First-principles data

formula  space group  theory  result
NbW3Mo4  Pmmm  r2SCAN  mean atomic volume 16.0 Å³/atom
RbLuSe2  R-3m  HSE06  calculated electronic band gap 2.77 eV
BaLaAuO3  Cmcm  r2SCAN  electron occupation of the 5d subshell per gold atom 9.3; centroid of the occupied Au 5d PDOS (E_VBM = 0) -3.13 eV; electron occupation of the 2p subshell per oxygen atom 5.0; centroid of the occupied O 2p PDOS (E_VBM = 0) -1.84 eV
Hf2TiNi2Pd2As4  Pm  r2SCAN  G 65.7 GPa; modulus of elasticity 171 GPa; Poisson ratio (ν) 0.30; D_calc 9.52 g/cm3; bulk modulus B 142 GPa; universal elastic anisotropy (AU) 0.11
La2Pt4Zn3Al  P-4m2  r2SCAN  Bader partial charge averaged over La sites 1.67 e; Bader partial charge averaged over Pt sites -1.49 e; Bader partial charge averaged over Zn sites 0.29 e; Bader partial charge averaged over Al sites 1.76 e
Sn2TeSe3  Pmn21  r2SCAN+rVV10  interband imaginary permittivity ε″ at 0.5 eV 1.0; interband imaginary permittivity ε″ at 0.75 eV 1.0; interband imaginary permittivity ε″ at 1 eV 1.6; interband imaginary permittivity ε″ at 1.25 eV 3.7; interband imaginary permittivity ε″ at 1.5 eV 5.8; interband imaginary permittivity ε″ at 2 eV 9.9
C11H15ClN4O2  P-1  r2SCAN+rVV10  CBM effective mass 7.30 m_0
C14H10Cl4FeO2S7  P-1  r2SCAN+rVV10  electron occupation of the 3d subshell per iron atom 6.0; centroid of the occupied Fe 3d PDOS (E_VBM = 0) -5.01 eV; electron occupation of the 1s subshell per hydrogen atom 0.7; centroid of the occupied H 1s PDOS (E_VBM = 0) -5.89 eV; electron occupation of the 2p subshell per carbon atom 2.6; centroid of the occupied C 2p PDOS (E_VBM = 0) -5.96 eV
Cs2NaLiSe2  Ibam  r2SCAN+rVV10  zz component of the Se electric-field-gradient tensor in its principal axis system 1.39 ×10²¹ V/m²; ηQ(Se) 0.41
Cm2SiO4(CO3)  P-1  r2SCAN  mean atomic volume 12.2 Å³/atom
MoFeNi6  P4/mmm  r2SCAN  plasma frequency 2.80 eV; √⟨v_F²⟩ 2.12 ×10⁵ m/s; product of electrical resistivity ρ and carrier mean free path λ 15.1 ×10⁻¹⁶ Ω m²; smallest intraband plasma frequency 2.71 eV; maximum plasma frequency 2.85 eV; figure of merit ρλ along the optimal transport axis 14.3 ×10⁻¹⁶ Ω m²
MgPd14Al  P4/mmm  r2SCAN  mean imaginary part of the interband dielectric function from 800 to 2500 nm 51
Gd2O2BrCl  P4mm  r2SCAN+rVV10  electron occupation of the 4p subshell per bromine atom 5.4; centroid of the occupied Br 4p PDOS (E_VBM = 0) -1.57 eV; electron occupation of the 3p subshell per chlorine atom 5.5; centroid of the occupied Cl 3p PDOS (E_VBM = 0) -1.96 eV
Rb2Gd2Te3S  P3m1  r2SCAN+rVV10  spacing between the uppermost valence band and the next one of like spin 0.00 eV
Pb2O(OH)I  C2/m  r2SCAN+rVV10  E_f -1.03 eV/atom
BaLuF5  C2/c  r2SCAN  average Bader volume per Ba atom 22.7 Å³; average Bader volume per Lu atom 11.2 Å³; average Bader volume per F atom 13.6 Å³